Simulation summary

r²SCAN+rVV10 gives O-covered (23.0 per nm²) rearranged C54-TiSi₂(001), starting from the bare surface (1.57 nm² supercell) (remark: a rebuilt layer, which a real surface needn't reach; from a provisional projection) an average ICOHP per intact back bond to Si or Ti prior to modification, for surface Ti subsequently coordinated by 1 added O of -1.55 eV and a mean ICOHP of the retained back-bonds between surface Ti bound to 1 newly introduced O and its Si and Ti neighbours, following modification of -1.52 eV.